{"compound": "SSiU", "space_group": "P4/nmm, No. 129", "system": "neutral Si monovacancy (VSi), 24 atoms per supercell, pure elements as reference", "method": "GGA-PBEsol", "E_form [eV]": 2.26}
{"compound": "GeNiZr4", "space_group": "I422, No. 97", "system": "neutral Ge monovacancy (VGe), 24 atoms per supercell, pure elements as reference", "method": "HSE", "remark": "doubtful: it includes the strain energy of another functional's geometry", "E_form [eV]": 3.70}